formula & case & method & remark & isotropic part of the ²⁹Si hyperfine tensor [MHz] & b(²⁹Si) (A∥ = a + 2b) [MHz] \\
\hline
Si & N$_{\mathrm{i}}$–C$_{\mathrm{i}}$, charge 0, spin 1/2, about Cs symmetry, nucleus: Si with 4 Si at 2.33 to 2.36 Å, 5.14 Å from the atom with the most spin, mean of 2 alike & PBEsol on HSE06 geometries & the isotropic part lacks core polarization & -14.8 & -1.76 \\
zircon-type HfSiO$_4$ & P$_{\mathrm{Si}}$, charge 0, spin 1/2, about C2 symmetry, nucleus: Si with 4 O at 1.62 to 1.63 Å, 5.5 Å from the atom with the most spin, mean of 2 alike & DD-PBE0 on HSE06 geometries & this charge is never the stable one; the isotropic part lacks core polarization & -1.50 & -0.20 \\